Simulation summary

We ran PBEsol on tetragonal GaVO$_4$ in I$\bar{4}$ (under 6 GPa) (remark: doubtful: two programs disagree under PBEsol) and found that its theoretical band gap is 3.03 eV. When hexagonal LaIr in P6$_3$/mmc is calculated with LDA+U+SOC, the theoretical band gap is 0.00 eV. When orthorhombic RuPt$_5$ in Cmmm is calculated with OFR2, the theoretical band gap is 0.00 eV. We ran DD-r2SCANH on KCaBr3 in Cmcm and found that its theoretical band gap is 7.37 eV. When trigonal ZrSnPtS$_6$ in P3m1 (+2.25% shear, axes [1$\bar{1}$00] and [0001]) is calculated with optPBE-vdW, the theoretical band gap is 0.69 eV. We ran HISS on CaCoSn in P4/nmm and found that its theoretical band gap is 0.00 eV. When YbNi4Cd in F-43m (-3% biaxial strain in the (111) plane, other dimensions held) is calculated with PBEsol, the theoretical band gap is 0.00 eV. We ran LAK on Cs3Au2Br in Immm (at 2 GPa) and found that its theoretical band gap is 2.72 eV.